DFT results

When As substituting for Se (next to 2 Ti and 1 Zr) in a sheet of HfZrTi2Se8 (1 in 32) is calculated with DFT (PBEsol), the workfunction is 5.5 eV.

When a slab model of the (11-20) surface of NiSrSi2 (about 10 Å thick (on the ordered crystal's own axes)) is calculated with HSEsol, the workfunction is 3.5 eV.